Calculated properties

beta-Si3N4 (P63/m), C substituting for N (site 1 of 2), 1 in 24
functional: DFT (PBE)
total spin magnetic moment of the cell: 1 Bohr magnetons
maximum local spin moment: 0.776 Bohr magnetons

inverse spinel cadmium stannate (Imma), N-on-O substitution (next to 3 Cd and 1 Sn), on 1 of 16 sublattice sites
functional: DFT (PBEsol)
remark: doubtful: the moment doesn't fit the electron count, so bands are partly filled on this k-mesh
total spin magnetic moment of the cell: 1.109 Bohr magnetons
maximum local spin moment: 0.443 Bohr magnetons

Cu2Bi2Al2S3Cl8 (P63/m), Pb substituting for Bi, 1 in 4
functional: DFT-LDA
remark: doubtful
total spin magnetic moment of the cell: 0.142 Bohr magnetons
maximum local spin moment: 0.034 Bohr magnetons

Zr3Si3N8 (R3), neutral N vacancy (next to 2 Si), 28-atom cell
functional: DFT (PBEsol)
total spin magnetic moment of the cell: 0.999 Bohr magnetons
maximum local spin moment: 0.093 Bohr magnetons

Co3Sn2S2 (R-3m), Ge substituting for Sn (6-fold site), 1 in 8
functional: DFT (PBE)
total spin magnetic moment of the cell: 4 Bohr magnetons
maximum local spin moment: 0.358 Bohr magnetons

orthorhombic MgZnSiO4 (Imma), neutral vacancy on the Mg sublattice, periodic cell with 28 atoms
functional: DFT (PBEsol)
remark: doubtful: the moment doesn't fit the electron count, so bands are partly filled on this k-mesh
total spin magnetic moment of the cell: 1.336 Bohr magnetons
maximum local spin moment: 0.124 Bohr magnetons

tetragonal HgZn3S4 (mercury zinc sulfide) (P-4m2), Cu-on-Hg substitution, +1.2% biaxial strain in the (001) plane (indexed on the ordered cell), 1 in 4
functional: r2SCAN meta-GGA
remark: doubtful
total spin magnetic moment of the cell: 0.384 Bohr magnetons
maximum local spin moment: 0.160 Bohr magnetons

cubic strontium chloride, S-on-Cl substitution, on 1 of 16 sublattice sites
functional: revPBE
total spin magnetic moment of the cell: 1 Bohr magnetons
maximum local spin moment: 0.775 Bohr magnetons

3R-silver gallium oxide, neutral interstitial O, periodic cell with 28 atoms
functional: DFT (PBEsol)
total spin magnetic moment of the cell: 2 Bohr magnetons
maximum local spin moment: 0.603 Bohr magnetons

Sc2BiFeO6 (R3), neutral Bi interstitial, 40-atom cell
functional: SCAN
total spin magnetic moment of the cell: 17 Bohr magnetons
maximum local spin moment: 3.950 Bohr magnetons

tetragonal Al3NAs2 (I-4m2), Si-on-As substitution, on 1 of 10 sublattice sites
functional: mBJ
total spin magnetic moment of the cell: 1 Bohr magnetons
maximum local spin moment: 0.162 Bohr magnetons

rhombohedral Mg2Zn3O5 (magnesium zinc oxide) (R-3m), Cu-on-Zn substitution (site 1 of 2), dopant: Cu, 16.7%
functional: PBE+U+D3(BJ)
total spin magnetic moment of the cell: 1 Bohr magnetons
maximum local spin moment: 0.625 Bohr magnetons

Cs2AgYBr6 (Fm-3m), neutral Cs interstitial, 30-atom cell
functional: DFT (PBEsol)
remark: doubtful
total spin magnetic moment of the cell: 0.925 Bohr magnetons

W2MoS3Se3, I-on-Se substitution (site 3 of 3) in a sheet, dopant: I, 16.7%
functional: DFT (PBE)
remark: doubtful: the moment doesn't fit the electron count, so bands are partly filled on this k-mesh
total spin magnetic moment of the cell: 0.778 Bohr magnetons
maximum local spin moment: 0.425 Bohr magnetons

cubic Y2ZnSe4 (yttrium zinc selenide) (Fd-3m), Zr-on-Y substitution, dopant: Zr, 25%
functional: DFT-LDA
remark: doubtful
total spin magnetic moment of the cell: 0.375 Bohr magnetons
maximum local spin moment: 0.235 Bohr magnetons

tetragonal HfSnSi2O8 (I-4m2), B-on-Si substitution (site 1 of 2), dopant: B, 12.5%
functional: DFT (PBE)
total spin magnetic moment of the cell: 1 Bohr magnetons
maximum local spin moment: 0.157 Bohr magnetons